Within PET-OMat-S (machine-learned potential), V3CrO8 (C2/m, no. 12) is found to have an isotropic shear modulus μ (Hill approximation) of 103.5 GPa, an E_VRH of 266.1 GPa, a Poisson's ratio (Voigt–Reuss–Hill average) of 0.286, a polycrystalline longitudinal sound velocity of 8.778 km/s, a transverse acoustic velocity v_T in polycrystalline form of 4.808 km/s and a Debye temperature from elastic constants of 733.9 K.
Within PBE+D3, GaP (-2% uniaxial strain along [110]) is found to have a lowest optical phonon frequency at Γ (imaginary shown as negative) of 352.0 cm⁻¹.